Computed values

With PET-OMat-S (machine-learned potential), we obtain for the $\mathrm{Fe_{Ni}}^{0}$ defect (site 1 of 2) in FeNi$_6$Pd [P$\bar{6}$m2] (24-atom supercell, referenced to the pure elements) a defect formation energy of -0.16 eV.
With PET-OMAD-S (machine-learned potential), we obtain for the $\mathrm{v_{Ir}}^{0}$ defect in Al$_5$Ir [I4/mcm] (supercell of 48 atoms, under aluminum-rich conditions) a defect formation energy of 1.63 eV.
With HSE, we obtain for the $\mathrm{Va_{V}}^{0}$ defect in HfPV$_2$ [Cmcm] (24-atom supercell, referenced to the pure elements) (remark: doubtful: it includes the strain energy of another functional's geometry) a defect formation energy of 3.40 eV.
Calculations on the $\mathrm{Va_{Te}}^{0}$ defect (next to 1 Pt and 2 V) in a sheet of PtTe$_6$V$_2$ (27-atom supercell, referenced to the pure elements) with MS-B86bl (remark: doubtful: it includes the strain energy of another functional's geometry) yield a defect formation energy of 1.27 eV.